According to PET-OMat-S (machine-learned potential), wurtzite CdSe in #186 ([0001] axis strained uniaxially by +2%) has a strain energy per atom of 2.134 meV/atom and a uniaxial stress σ (positive in tension) of 1.139 GPa. According to PET-MAD-S 1.6 (machine-learned potential), NbTaMo2 in Fm-3m has a wavenumber of the lowest-lying optical phonon at the Brillouin zone centre (negative if imaginary) of 161.9 cm^-1. According to PBEsol, SSiZn3 in #156 has a cell volume per atom of 18.4 Å^3/atom. According to HSE06, CdMgTe4Zn2 in #115 has a calculated smallest direct gap of 2.059 eV. At the revPBE level, Al6AsP3Sb2 in #6 (in the unit cell of Ga6P3AsSb2) shows a calculated smallest direct gap of 0.703 eV. According to PBE, AlCoRuSn in #99 has an E_form of -0.25 eV per atom. At the PBE0 level, HgO in F-43m (remark: doubtful: the k-mesh, or the interpolation on it, may be too coarse) shows a calculated VBM–CBM gap of 0.63 eV. In the lab, HgO (Pnma) shows a band gap of 2.2 eV. At the PBE level, Al2Si2Y in #164 (under an applied pressure of 8 GPa) shows a N(EF) of 0.316 states/eV per atom.